Computed values

Cu2Ge2Sr [I4/mmm, No. 139]; AM05; density of states within about 0.2 eV of the Fermi energy: 0.310 states/eV per atom
Ca2Zn2In [Immm]; HSEsol; density of states within about 0.2 eV of the Fermi energy: 0.381 states/eV per atom